DFT results

Compound  Case  Method  Remark  Result
O vacancy with added S near the amorphous SiO2/amorphous InGaZnO4 interface (model 2)  1.7 Å into the amorphous SiO2 from interface 1  r2SCAN  one site in one model; not checked against measurements  S binding energy at fixed charge state q = 0 (free-atom reference, positive = bound) 5.49 eV; detachment energy of sulfur as a free atom when the Fermi level lies at the conduction band edge of amorphous InGaZnO4 5.49 eV
oxygen-vacancy–sulfur complex near the interface of an amorphous HfO2 film on amorphous InGaZn4O7  0.2 Å into the amorphous HfO2 from interface 1  HSE06  one site in one model; the defect moves or rebonds away from this site; a lower structure may be missing; not checked against measurements  detachment energy of sulfur as a free atom when the Fermi level lies at the conduction band edge of amorphous InGaZn4O7 1.32 eV
Si dangling bond (backed by two Ge and one Si) with added S near the interface of HfO2/SiO2 on Si0.75Ge0.25(001) strained to Si  0.6 Å into the Si0.75Ge0.25 from interface 4, the lower (001) face of Si0.75Ge0.25 against SiO2  HISS  one site in one model; the site was built around H, so may be tight; a lower structure may be missing; not checked against measurements  S binding energy at fixed charge state q = 0 (free-atom reference, positive = bound) 2.68 eV
oxygen-vacancy–sulfur complex near the interface of an amorphous Al2O3 film on amorphous InGaZnO4  2.4 Å into the amorphous InGaZnO4 from interface 1  HSE06  one site in one model; not checked against measurements  S binding energy at fixed charge state q = +1 (free-atom reference, positive = bound) 3.23 eV; S binding energy at fixed charge state q = 0 (free-atom reference, positive = bound) 4.79 eV
oxygen-vacancy–sulfur complex near the interface of an amorphous HfO2 film on amorphous InGa3Zn2O8  0.7 Å into the amorphous InGa3Zn2O8 from interface 1  r2SCAN  one site in one model; includes a wider rearrangement of the stack; not checked against measurements  S binding energy at fixed charge state q = +1 (free-atom reference, positive = bound) 3.65 eV; S binding energy at fixed charge state q = 0 (free-atom reference, positive = bound) 4.31 eV
oxygen-vacancy–sulfur complex near the interface of an amorphous Al2O3 film on amorphous InGaZn4O7  0.2 Å into the amorphous Al2O3 from interface 1  r2SCAN  one site in one model; a nearby site is lower; a lower state of another sort isn't counted; a lower structure may be missing; not checked against measurements  S binding energy at fixed charge state q = +2 (free-atom reference, positive = bound) 2.26 eV; sulfur binding energy (positive when bound, relative to the free atom) for EF at the top of the valence band of amorphous InGaZn4O7 2.26 eV; sulfur binding energy (positive when bound, relative to the free atom) for a midgap Fermi level in amorphous InGaZn4O7 2.82 eV; detachment energy of sulfur as a free atom when the Fermi level lies at the conduction band edge of amorphous InGaZn4O7 4.14 eV
oxygen-vacancy–sulfur complex near the interface of an amorphous HfO2 film on amorphous In3GaZn2O8  0.1 Å into the amorphous HfO2 from interface 1  HSE06  one site in one model; not checked against measurements  S binding energy at fixed charge state q = 0 (free-atom reference, positive = bound) 4.74 eV
oxygen-vacancy–sulfur complex near the interface of an amorphous HfO2 film on amorphous InGaZnO4  0.8 Å into the amorphous InGaZnO4 from interface 1  HSE06  one site in one model; a nearby site is lower; a lower state of another sort isn't counted; includes a wider rearrangement of the stack; a lower structure may be missing; not checked against measurements  S binding energy at fixed charge state q = +2 (free-atom reference, positive = bound) 2.50 eV; detachment energy of sulfur as a free atom when the Fermi level lies at the conduction band edge of amorphous InGaZnO4 2.55 eV